We ran GGA-PBEsol on As2BiCd2SbSn2 [C2, no. 5] (+2.4% uniaxial strain along [100]) (remark: without LO-TO splitting) and found that its highest zone-center phonon is 198 cm-1.
We ran PBEsol+DMFT on OSe2VY [C2/m, no. 12] and found that its largest lasting moment of a d shell in the paramagnet is 2.163 μB and its largest instantaneous moment of a d shell is 2.465 μB.